Computed values

According to PBE, Pb₂RuNbO₆ in #123 (under biaxial strain of -1% in the (001) plane) has a magnetic moment of 0.1 μ_B/atom. According to PBEsol, WRu₃ in #221 has an elastic constant C44 of 248.6 GPa, a ν_VRH of 0.268, a polycrystalline longitudinal elastic wave velocity v_l of 6.393 km/s, a transverse sound velocity v_t of the polycrystalline aggregate of 3.600 km/s and a Debye characteristic temperature from elastic data of 495.7 K. According to rev-vdW-DF2, ordered ReS₀.₅Se₀.₂₅Te₁.₂₅ in #156 has a DOS within ~0.4 eV of E_F of 0.785 states/eV per atom. According to TASK, ordered GeSe₀.₅Te₀.₅ in #166 (remark: doubtful: the gap is so narrow that the bands may be crossed or inverted) has a calculated bandgap energy of 0.1 eV. According to HSE06, La₂TiCoS₆ in #225 (remark: doubtful) has a magnetic moment of 0.1 μ_B/atom. At the PBEsol level, InSbNAs in #160 (remark: without LO-TO splitting) shows a maximum zone-center phonon frequency (no LO-TO splitting) of 518 1/cm. At the PBEsol level, ordered FeSn₀.₅Si₀.₅ in #187 (at p = 3 GPa) shows a magnetic moment of 0.5 μ_B/atom. At the PBE level, ordered Hf₀.₇₅Ti₀.₂₅O₂ in #71 (under biaxial strain of +0.75% in the (001) plane) (remark: doubtful) shows an effective mass of electrons of 1.45 m₀. When Ge (diamond structure, Fd-3m) is measured, the bulk modulus is 74.9 GPa (295 K). At the PET-OMat-S (machine-learned potential) level, hexagonal-diamond Ge shows a K_0 of 52 GPa. At the LDA level, ScIn₂GaO₆ in #146 (under uniaxial strain of -1.6% in the [11-20] direction) shows a calculated direct band gap of 2.736 eV. At the r2SCAN level, NbNH in #31 shows a V/N of 9 Å3/atom. At the PBE level, ordered Sc₀.₇₅Al₀.₂₅N in #166 (remark: doubtful: the gap is so narrow that the bands may be inverted) shows a directionally averaged hole effective mass (harmonic mean) of 0.414 m₀.